DFT results

When HfCl4 adsorbed on a full inhibitor layer of iodoethane (bound by EtI → C2H5* + I*; 1.7 per nm²) on a-HfO2 slab with 6.7 surface OH per nm² (1.19 nm² supercell) is calculated with r²SCAN+rVV10 (remark: one patch of a glass that a learned potential made), the minimum Hf(molecule)–I(inhibitor) distance is 3.10 Å, the shortest chlorine–hafnium distance, from the molecule to the surface is 2.59 Å, the shortest hafnium–oxygen distance, from the molecule to the surface is 2.09 Å, the precursor Hf height above the top non-hydrogen atom of the undisturbed layer is -0.6 Å and the net Bader charge on the adsorbed molecule is -0.15 e.